We ran r2SCAN on tetragonal FeS (remark: the magnetic order is undecided) and found that its largest atom-resolved magnetic moment is 2.95 μ_B and its magnetic polarization J is 0.00 T. Experimentally, FeS (hexagonal) has an ordered moment of 4 μB (for Fe, neutron diffraction).
When Li5N (lithium nitride) (space group No. 15) is calculated with r2SCAN, the formation enthalpy is -0.3 eV/atom.
When Hf2NiGeTe5 (space group No. 160) is calculated with r2SCAN+rVV10, the atomic volume is 26 Å³/atom.
We ran r2SCAN on V3CrFe2 intermetallic (space group No. 164) and found that its total magnetic moment per atom is 0.2 Bohr magnetons per atom.
We ran r2SCAN on Ba2Mg3O5 (space group Cmcm) and found that its theoretical density is 4.91 g/cc and its cohesive energy of the solid is 5.16 eV/atom.
When Ag2SiO3(O2) (space group C2/m) is calculated with r2SCAN, the calculated bandgap is 0.5 eV.
We ran r2SCAN+rVV10 on BiNbO5 (bismuth niobium oxide) (space group No. 144) and found that its atomic volume is 15 Å³/atom.
When Na3Li2Fe3Zr4O15 (space group P-62m) is calculated with r2SCAN, the net magnetization after relaxing the spin orientations is 0.00 T and the net moment per magnetic atom from an unconstrained noncollinear calculation is 0.00 μ_B.
We ran PBE0 on Ba2LaF7 (barium lanthanum fluoride) (space group No. 71) and found that its calculated bandgap is 9.2 eV.
We ran r2SCAN on Li23Mg6V3N16 (space group I-43m) (remark: the magnetic order is undecided) and found that its largest atom-resolved magnetic moment is 0.48 μ_B, its magnetic polarization J is 0.05 T, its absolute spin polarisation at the Fermi level is 100 % and its min(E_non-FM) − EFM is 4 meV per magnetic atom.
We ran r2SCAN+rVV10 on GdIBr (space group No. 186) and found that its bulk modulus B0 is 23 GPa.
When In7GaP8 (indium gallium phosphide) (space group No. 216) is calculated with r2SCAN+rVV10, the formation enthalpy is -0.4 eV/atom.
We ran r2SCAN on Ta12O11 (tantalum oxide) (space group No. 139) and found that its total magnetic moment per atom is 0.0 Bohr magnetons per atom.
When BaMnCrO6 (barium manganese chromium oxide) (space group No. 186) is calculated with r2SCAN+U, the total magnetic moment per atom is 0.0 Bohr magnetons per atom.
When the Cr2CdSeS3(211) surface (space group No. 44) is calculated with r2SCAN (remark: may be polar), the surface energy is 0.8 J m-2.
When the Be4P2S(116) surface (space group No. 137) is calculated with r2SCAN+rVV10, the ionisation energy is 5.5 eV.
We ran r2SCAN+rVV10 on Y2Mn3P4 (yttrium manganese phosphide) (space group No. 11) and found that its largest atom-resolved magnetic moment is 3.77 μ_B, its magnetic polarization J is 0.00 T and its min(E_non-FM) − EFM is -342 meV per magnetic atom.
When Th2Tc3Fe (space group C2/m) is calculated with r2SCAN, the total magnetic moment per atom is 0.0 Bohr magnetons per atom.
We ran r2SCAN on Cr2ZnGe (chromium zinc germanide) (space group No. 139) and found that its theoretical density is 7.00 g/cc, its formation energy with respect to competing phases is 81 meV/atom, its cohesive energy of the solid is 3.05 eV/atom and its DOS at EF is 0.47 per eV per atom.
We ran r2SCAN on FeCoNiCuSr2N4 (space group No. 2) and found that its theoretical density is 5.71 g/cc, its formation energy with respect to competing phases is -4 meV/atom, its cohesive energy of the solid is 4.52 eV/atom and its DOS at EF is 0.24 per eV per atom.
We ran r2SCAN on the aragonite-type SrCO3(100) surface and found that its surface energy is 0.6 J m-2.
When Mn7Ni2Mg11Ge10O40 (space group No. 166) is calculated with r2SCAN+U, the modulus of elasticity in shear is 92 GPa and the elastic modulus is 235 GPa.
We ran r2SCAN+rVV10 on Cd4TeSe3 (space group No. 115) and found that its formation enthalpy is -0.7 eV/atom.
We ran r2SCAN on Fe9Al13Ge2 (iron aluminum germanide) (space group No. 12) and found that its largest atom-resolved magnetic moment is 1.13 μ_B, its magnetic polarization J is 0.00 T and its absolute spin polarisation at the Fermi level is 0.00 %.